formula & symmetry & case & functional & electron affinity [eV] & experiment \\
\hline
B-tantala & C2/c & (110) facet, 9.1 Å film & MS2 & 3.50 & Ta2O5 (phase not stated): electron affinity = 3.3 eV \\